When Ta3Zr2Fe2 (C2/m) (+1.2% biaxial strain in the (001) plane) is calculated with SCAN+rVV10, the density of states N(E) averaged over approximately EF ± 0.2 eV is 0.902 states/eV per atom.

When RePd6Au2 (C2/m) (+0.5% biaxial strain in the (010) plane) is calculated with r²SCAN, the atomic volume is 15.4 Å³/atom.